First-principles data

Ni3Ag3Sn2 (space group P4mm) was studied in MACE-MPA-0 (machine-learned potential), where its cell volume per atom equals 16.2 Å^3/atom.